Q: What does HSE06 hybrid DFT give for Ta6AlGaP in P-6?
A: The electronic density of states near the Fermi level (within about 0.2 eV) is 0.348 states/eV per atom.

Task: estimate the r2SCAN meta-GGA result for hcp ruthenium (+1.12% shear deformation between [1-100] and [0001]).
Answer: electronic density of states near the Fermi level (within about 0.2 eV) 0.787 states/eV per atom, average Fermi velocity 6.671 10⁵ m/s, elastic strain energy 1.072 meV per atom and τ_shear 2.244 GPa

Task: estimate the SCAN+rVV10 result for monoclinic Sn2Pb2HgTe5 in #8.
Answer: electronic density of states near the Fermi level (within about 0.2 eV) 0.237 states/eV per atom

Task: estimate the HSE06 hybrid DFT result for orthorhombic Co5Pt4Ni in #47.
Answer: electronic density of states near the Fermi level (within about 0.2 eV) 0.476 states/eV per atom, spin polarisation near the Fermi level -49.44 % and maximum atom-resolved spin moment 2.344 Bohr magnetons

Task: estimate the GGA-PBEsol result for trigonal Ti5Mo in #164 (lattice fixed to that of V5Mo).
Answer: electronic density of states near the Fermi level (within about 0.2 eV) 1.494 states/eV per atom, isotropic shear modulus μ (Hill approximation) 20.92 GPa, Young's modulus (Voigt–Reuss–Hill average) 61.00 GPa, C11 268.1 GPa, C12 238.6 GPa and C13 218.8 GPa

Task: estimate the DFT-LDA result for Nb2Cu in P63/mmc (at 20 GPa).
Answer: electronic density of states near the Fermi level (within about 0.2 eV) 0.806 states/eV per atom

Task: estimate the r2SCAN meta-GGA result for Fe4IrRhSi2 in P-4m2.
Answer: electronic density of states near the Fermi level (within about 0.2 eV) 0.379 states/eV per atom, spin polarisation near the Fermi level 14.88 % and maximum atom-resolved spin moment 3.034 Bohr magnetons

Q: What does HSE06 hybrid DFT give for CoGe2 in C2/m (+3% biaxial strain in the (001) plane, other dimensions held)?
A: The electronic density of states near the Fermi level (within about 0.2 eV) is 0.382 states/eV per atom.

Task: estimate the r2SCAN+D3(BJ) result for rhombohedral TaVS2Se2 in #160.
Answer: electronic density of states near the Fermi level (within about 0.2 eV) 0.445 states/eV per atom, spin polarisation near the Fermi level 13.20 % and maximum atom-resolved spin moment 1.099 Bohr magnetons

Q: What does r2SCAN+SOC give for rhombohedral silicon in #166?
A: The electronic density of states near the Fermi level (within about 0.2 eV) is 0.385 states/eV per atom.

Q: What does HSE06 hybrid DFT give for tetragonal Al4GaN4As in #119 (+3% [001] uniaxial strain)?
A: The electronic density of states near the Fermi level (within about 0.2 eV) is 0.086 states/eV per atom.

Task: estimate the TASK result for monoclinic Ti2Ta2Nb2C3 in #12 (+1.5% [100] uniaxial strain).
Answer: electronic density of states near the Fermi level (within about 0.2 eV) 0.496 states/eV per atom

Task: estimate the mBEEF result for tetragonal Sc5Co4Si in #123.
Answer: electronic density of states near the Fermi level (within about 0.2 eV) 0.324 states/eV per atom and maximum atom-resolved spin moment 1.221 Bohr magnetons

Task: estimate the optB88-vdW result for WHfS2Se2 in P3m1.
Answer: electronic density of states near the Fermi level (within about 0.2 eV) 0.282 states/eV per atom

Q: What does r2SCAN meta-GGA give for tetragonal Ti3FeRh2 in #123?
A: The electronic density of states near the Fermi level (within about 0.2 eV) is 0.815 states/eV per atom.

Q: What does DFT-LDA give for WMoRuCu in Pmm2 (at 2.5 GPa)?
A: The electronic density of states near the Fermi level (within about 0.2 eV) is 0.745 states/eV per atom and the average Fermi velocity is 3.976 10⁵ m/s.